antiferrodistortive SrTiO$_{3}$, ($\mathrm{Mg_{Ti}}$ + $\mathrm{H_{i}}$) complex, q = 0, S = 1/2, approximately C1 symmetry; DD-PBE0 on HSE06 geometries (remark: this charge is never the stable one; some of the distortion may be the host's own); net spin on all the H atoms: 0.00 electrons; net spin on all the Mg atoms: 0.00 electrons; net spin on all the O atoms: 1.06 electrons; net spin on all the Sr atoms: -0.01 electrons; net spin on all the Ti atoms: -0.05 electrons
polar orthorhombic HfO$_{2}$ (space group Pca2$_{1}$, No. 29), ($\mathrm{Ti_{Hf}}$ + $\mathrm{H_{i}}$) complex, q = -3, S = 1, approximate C1 symmetry; r2SCAN on HSE06 geometries (remark: the electron may be partly the host's own); net spin on all the H atoms: 0.02 electrons; net spin on all the Hf atoms: 0.13 electrons; net spin on all the O atoms: 0.24 electrons; net spin on all the Ti atoms: 1.61 electrons